Simulation summary

At the GGA-PBEsol level, Sb_3 on NH-terminated TiN(111), NH filling every site of the next N layer (without surface reaction) (remark: the same calculation in r2SCAN+rVV10 missed its lab check; an idealized termination) shows an energy of the heaped or upright form less the flat-lying form of 0.22 eV. At the r²SCAN+rVV10 level, a 5-atom Al cluster on bare Si(100), with buckled dimers (p(2×2)) (unreacted with the surface) (remark: this method missed its lab check; the flat form isn't level) shows an energy of the heaped or upright form less the flat-lying form of 1.73 eV. According to rev-vdW-DF2, ruthenium cluster (n = 4) on a bare MgO(100) substrate (without surface reaction) (remark: the same calculation in r2SCAN+rVV10 missed its lab check) has an energy of the heaped or upright form less the flat-lying form of 0.68 eV. At the RPBE level, Rh6 cluster on Cu(100) (without surface reaction) (remark: the same calculation in r2SCAN+rVV10 missed its lab check) shows an energy of the heaped or upright form less the flat-lying form of 0.98 eV.